First-principles data

At the r2SCAN meta-GGA level, a recoiling Se atom in WSe2 (2H polytype, bonded to 3 W, 150-atom supercell at 0 K, r2SCAN+rVV10 lattice, recoil along [0.7 0.3 -1 0.48], 31° off a bond direction, passing 0.9 Å from the Se atom 4.6 Å ahead, single trajectory at 67.5 eV recoil) (remark: not checked against measurements) shows a stored energy of the relaxed damage of 6.84 eV.

At the r2SCAN molecular dynamics level, a recoiling F atom in AlF3 (α-AlF3, CN 2 (Al), 176-atom box at 0 K, [0.76 0.24 -1 0.91] recoil 28° from the nearest neighbour bond, impact parameter 0.7 Å on the F atom 5.0 Å away along the path) (remark: not checked against measurements) shows an E_stored (relaxed defects, E_PKA = 46.9 eV) of 5.55 eV and an E_stored (relaxed defects, E_PKA = 51.4 eV) of 5.65 eV.

According to RPBE on r2SCAN geometries, a recoiling W atom in WS2 (2H phase, one run with a 15.7 eV PKA bonded to 6 S atoms, 150-atom cell at 0 K, r2SCAN+rVV10 lattice constants, PKA launched ~3° off [0001] and 48° from the vector to a bonded neighbour, aimed 0.2 Å wide of the S atom 4.7 Å in front) (remark: not checked against measurements; run without spin, though a magnetic state lies lower) has a stored energy of the relaxed damage of 8.22 eV.

At the r2SCAN meta-GGA level, a recoiling Si atom in Si2N2O (sinoite structure, axes c < b < a, bonded to 3 N and 1 O, 200-atom cell at 0 K, recoil about 3° off [010] and 31° from pointing at a bonded neighbour, passing 0.9 Å from the N atom 1.5 Å ahead, single trajectory at 51.4 eV) (remark: not checked against measurements) shows a stored energy of the relaxed damage of 14.33 eV.

According to PBEsol on r2SCAN geometries, a recoiling Mo atom in MoS2 (2H polytype, bonded to 6 S, 150-atom cell at 0 K, at r2SCAN+rVV10's lattice, kicked about 3° off [0001], 48° from pointing at a bonded neighbour, on a line that passes 0.2 Å from the S atom 4.7 Å ahead, one trajectory after a recoil of 15.7 eV) (remark: not checked against measurements; run without spin, though a magnetic state lies lower) has a stored energy of the relaxed damage of 7.17 eV.

At the PBEsol on r2SCAN geometries level, a recoiling Ga atom in InGaAs2 (CuAu-ordered ZB, knock-on atom with 4 As neighbours, 144-atom box at 0 K, near-[-1-1-1] recoil (≈3° off), 68° off the nearest bond, undeflected path passing 2.2 Å from the In atom 3.5 Å ahead, single 7.57 eV recoil run) (remark: not checked against measurements) shows a stored energy of the relaxed damage of 3.92 eV.

At the PBEsol on r2SCAN geometries level, a recoiling O atom in HfO2 (monoclinic P2_1/c baddeleyite structure with a < b < c and β = 99°, CN = 4 (Hf), 192-atom cell, 0 K, knock-on about 3° from the direction straight away from one bonded neighbour, 43° off aiming at a bonded neighbour, 129° to [001], line of flight 0.9 Å from the O atom 3.7 Å in front, one MD trajectory after a 35.7 eV recoil) (remark: not checked against measurements) shows a stored energy of the relaxed damage of 5.21 eV.

According to r2SCAN meta-GGA, a recoiling Al atom in AlAs in F-43m, no. 216 (PKA coordinated by 4 As, 144-atom supercell, 0 K, recoil about 3° off [110] and 38° from the direction to a bonded neighbor, impact parameter 0.2 Å with the Al atom 4.0 Å ahead, single trajectory, PKA energy 11.9 eV) (remark: not checked against measurements) has a stored energy of the relaxed damage of 5.43 eV.